{"compound": "(10-11)-oriented Zr6Fe7 surface", "space_group": "No. 166", "system": "8.5 Å slab", "method": "GGA-PBEsol", "vacuum work function [eV]": 3.58}
{"compound": "Ba2AuIn4Ge3", "space_group": "No. 115", "method": "vdW-DF3-opt2", "E_f [eV per atom]": -0.40}
{"compound": "Co2Pt2NiAl", "system": "film with its surfaces parallel to the (110) planes, around 8 Å in thickness", "method": "LDA", "net magnetization [μB per atom]": 0.57}
{"compound": "V3N2", "space_group": "R-3c", "method": "GGA-PBEsol", "E_f [eV per atom]": -1.19}
{"compound": "(110)-oriented Ag2CdSiS2Se2 surface", "space_group": "No. 42", "system": "11.3 Å slab", "method": "PBEsol+D3", "calculated minimum direct band gap [eV]": 1.044}
{"compound": "Nb2V2C3", "space_group": "C2/m", "method": "PET-OMat-S (machine-learned potential)", "remark": "without LO-TO splitting", "highest phonon wavenumber at q = 0 (without LO–TO splitting) [cm⁻¹]": 689}
{"compound": "W4S4TeSe3", "space_group": "Cm", "method": "r2SCAN+D3(BJ)", "density [g/cm3]": 8.582, "mean nearest-neighbor separation [angstrom]": 2.485, "length of lattice vector a [angstrom]": 26.49, "b [angstrom]": 3.257, "cell parameter along the c axis [angstrom]": 5.635, "β (conventional cell) [degrees]": 102.2}
{"compound": "(001)-oriented CaCu4P2 surface", "space_group": "No. 136", "system": "7.5 Å slab", "method": "BLYP", "remark": "doubtful: it includes the strain energy of another functional's geometry", "γ_surf [J m-2]": 0.81}
{"compound": "Na2BiInSe4", "space_group": "No. 10", "system": "neutral Bi_Na defect (site 1 of 2), 32 atoms per supercell, pure elements as reference", "method": "vdW-DF2", "remark": "doubtful: it includes the strain energy of another functional's geometry", "defect formation enthalpy ΔHf [eV]": 2.43}
{"compound": "Sn3Ge9Si2", "space_group": "No. 1", "system": "neutral Sn_Ge defect (site 5 of 9), 28-atom supercell", "method": "HSE", "calculated width of the largest electronic gap close to EF [eV]": 0.569, "calculated HOMO-LUMO energy gap ΔEHL [eV]": 0.569}
{"compound": "(100)-oriented RuWO5 surface", "space_group": "No. 51", "system": "5.8 Å slab", "method": "HSE03", "remark": "doubtful: it includes the strain energy of another functional's geometry", "γ_surf [J m-2]": 1.10}
{"compound": "Y2PtTe", "system": "film with its surfaces parallel to the (11-20) planes, thickness ≈ 10 Å, indices referred to the ordered cell", "method": "HSE", "vacuum work function [eV]": 3.38}
{"compound": "Zr4Al", "space_group": "I4/m", "method": "EAM (force field)", "lowest optical phonon frequency at Γ (imaginary shown as negative) [cm⁻¹]": 101.1}
{"compound": "dicalcium stannate (Ca2SnO4)", "space_group": "No. 55", "system": "Na_Sn defect, 1-in-4 replacement", "method": "r²SCAN", "net spin magnetisation per cell [μB]": 3}
{"compound": "Ti2CoCu", "space_group": "No. 225", "method": "HSE", "D(E) averaged from about 0.2 eV below to about 0.2 eV above EF [states/eV per atom]": 0.600, "avg. Fermi velocity vF [10⁵ m/s]": 2.831}
{"compound": "ordered AlP0.8Sb0.2", "space_group": "No. 8", "system": "neutral V_Al defect (site 3 of 5), 50-atom supercell", "method": "GGA-PBEsol", "net spin magnetisation per cell [μB]": 1, "largest local spin magnetic moment μ_spin [μB]": 0.130}
{"compound": "Mg2Sc2Ir4B", "space_group": "I4/mmm", "system": "Sn substituting for Mg, 1 in 8", "method": "vdW-DF", "remark": "doubtful: it includes the strain energy of another functional's geometry", "ΔE_sub [eV]": 1.45}
{"compound": "V4CrMn3", "space_group": "No. 123", "system": "Nb_Cr defect, 1-in-4 replacement", "method": "HISS", "remark": "doubtful: the average over energy may be far from the value at the Fermi level itself, and can even change the other way", "D(E) averaged from about 0.4 eV below to about 0.4 eV above EF [states/eV per atom]": 0.325}
{"compound": "zinc diarsenide (ZnAs2)", "space_group": "No. 96", "system": "(100) face, 8.0 Å slab", "method": "HSE", "mean nearest-neighbor separation [angstrom]": 2.395, "geometric slab thickness excluding atomic radii [angstrom]": 7.448, "minimum atomic pair distance r_min [angstrom]": 2.261}
{"compound": "CdHg2Te3", "space_group": "No. 36", "method": "r²SCAN", "bulk modulus B0 [GPa]": 40}
{"compound": "MgBeGe2P4", "space_group": "No. 82", "method": "PET-OMat-S (machine-learned potential)", "E_f [eV per atom]": -0.26}
{"compound": "ordered Ba0.75Ca0.25S", "space_group": "No. 65", "method": "HSE", "calculated energy band gap [eV]": 3.08}
{"compound": "HfTa2N", "space_group": "No. 129", "system": "Sn_Hf defect, 1-in-8 replacement", "method": "HSE", "D(E) averaged from about 0.4 eV below to about 0.4 eV above EF [states/eV per atom]": 0.503}
{"compound": "MgLa2Ir3Ge4", "space_group": "No. 21", "system": "Pb_Ge defect (site 1 of 3), 1-in-12 replacement", "method": "r²SCAN", "D(E) averaged from about 0.4 eV below to about 0.4 eV above EF [states/eV per atom]": 0.541}
{"compound": "CaPd2Sb", "space_group": "No. 62", "method": "GGA-PBEsol", "E_f [eV per atom]": -0.79}
{"compound": "TiPdPb", "space_group": "No. 216", "system": "neutral Ti_Pd defect, 24 atoms per supercell, pure elements as reference", "method": "LAK", "remark": "doubtful: it includes the strain energy of another functional's geometry", "defect formation enthalpy ΔHf [eV]": 2.53}
{"compound": "(11-20)-oriented Au2AgCuIn surface", "space_group": "No. 160", "system": "5.9 Å slab", "method": "HSE", "calculated energy band gap [eV]": 0.00}
{"compound": "Pd4AgSn", "space_group": "C2/m", "system": "(100) surface, 8.4 Å film", "method": "HSE", "calculated energy band gap [eV]": 0.00}
{"compound": "ordered LaIr2Si1.75Ge0.25", "space_group": "No. 121", "method": "PET-MAD-S 1.6 (machine-learned potential)", "polycrystalline transverse sound velocity [km/s]": 2.241, "Debye temperature ΘD from the average sound velocity [K]": 286.6}
{"compound": "MgScGa", "space_group": "No. 194", "method": "HSE", "D(E) averaged from about 0.4 eV below to about 0.4 eV above EF [states/eV per atom]": 0.228}
{"compound": "MgAu5Cu4", "space_group": "No. 123", "system": "neutral Cu_Mg defect, 40-atom supercell", "method": "r2SCAN+SOC", "D(E) averaged from about 0.4 eV below to about 0.4 eV above EF [states/eV per atom]": 0.285}
{"compound": "Fe5CoAu2N2", "space_group": "No. 139", "method": "GGA-PBEsol", "formation energy referenced to the Pm-3m phases of Co3AuN and Fe3AuN [meV atom⁻¹]": -7.364}